the Bethe-Salpeter equation (on r²SCAN's bands) run on TlPF6 (R-3m) finished: lowest singlet exciton binding energy from the Bethe–Salpeter equation = 1.752 eV, E(S1) − E(T1) = 2033.9 meV, lowest bright exciton oscillator strength for optimally polarised light = 18.5 per nm³, total oscillator strength f_tot of the first bright exciton = 6.18 per nm³, splitting between the lowest singlet and the first non-dark singlet = 0.000 meV, first bright exciton energy above S1 = 0.000 meV
the Bethe-Salpeter equation (on r²SCAN's bands) run on SbOCl2 (#70) finished: lowest singlet exciton binding energy from the Bethe–Salpeter equation = 0.385 eV, E(S1) − E(T1) = 73.6 meV, lowest bright exciton oscillator strength for optimally polarised light = 13.9 per nm³, total oscillator strength f_tot of the first bright exciton = 4.64 per nm³, splitting between the lowest singlet and the first non-dark singlet = 33 meV, first bright exciton energy above S1 = 33 meV
the Bethe-Salpeter equation (on r²SCAN's bands) run on BaPdAs2O7 (#12) finished: lowest singlet exciton binding energy from the Bethe–Salpeter equation = 2.256 eV, first bright exciton energy above S1 = 2091 meV, splitting between the lowest singlet and the first non-dark singlet = 2091 meV, total oscillator strength f_tot of the first bright exciton = 0.28 per nm³, lowest bright exciton oscillator strength for optimally polarised light = 0.8 per nm³, E(S1) − E(T1) = 883.5 meV
the Bethe-Salpeter equation (on r²SCAN's bands) run on Na3NbO4 (#13), gap: G0W0 finished: lowest singlet exciton binding energy from the Bethe–Salpeter equation = 1.794 eV, first bright exciton energy above S1 = 68 meV, splitting between the lowest singlet and the first non-dark singlet = 30 meV, total oscillator strength f_tot of the first bright exciton = 0.11 per nm³, lowest bright exciton oscillator strength for optimally polarised light = 0.3 per nm³, E(S1) − E(T1) = 511.3 meV